Simulation summary

DFT (r2SCAN) predicts that BaOs2P2 in I4/mmm, #139 has a logarithmic average phonon frequency ω_log in r2SCAN of 14.3 meV and a r2SCAN-calculated λ × mean-squared phonon energy of 145 meV².
DFT (r2SCAN) gives TiCu2Zn in Fm-3m, #225 a logarithmic average phonon frequency ω_log in r2SCAN of 15.2 meV and a r2SCAN-calculated λ × mean-squared phonon energy of 91 meV².
DFT (r2SCAN) predicts that LaIrSi2 in Cmcm, #63 has a logarithmic average phonon frequency ω_log in r2SCAN of 16.6 meV, a defect-free London length λL with the r2SCAN functional of 54 nm, a clean-limit coherence length (r2SCAN) of 157 nm, a relative width of the superconducting gap distribution on the Fermi surface (r2SCAN functional) of 36 % and a r2SCAN-calculated λ × mean-squared phonon energy of 327 meV².
DFT (r2SCAN) predicts that fluorite-type rhodium dihydride has a logarithmic average phonon frequency ω_log in r2SCAN of 34.2 meV, a defect-free London length λL with the r2SCAN functional of 40 nm, a clean-limit coherence length (r2SCAN) of 2515 nm and a r2SCAN-calculated λ × mean-squared phonon energy of 1742 meV².
DFT (r2SCAN) predicts that LaAuCd in P-62m has a logarithmic average phonon frequency ω_log in r2SCAN of 8.8 meV, a defect-free London length λL with the r2SCAN functional of 67 nm, a clean-limit coherence length (r2SCAN) of 275 nm, a relative width of the superconducting gap distribution on the Fermi surface (r2SCAN functional) of 31 %, a r2SCAN-calculated λ × mean-squared phonon energy of 59 meV² and a thermodynamic critical field μ₀H_c(T = 0 K) of 14 mT.